DFT results

Calculations on the (10-1) surface plane of MnTe₂S₆ (C2/m) (top layer S, then Te) with r²SCAN+rVV10 yield a mean in-plane tensile surface stress of 0.2 N/m.
With DFT-r2SCAN, we obtain for the (112) surface plane of Sn₃Zn₄MgSr₂ (P-4m2) (top layer ZnSn, then Sr₂MgZn₂Sn) a mean in-plane tensile surface stress of 0.7 N/m.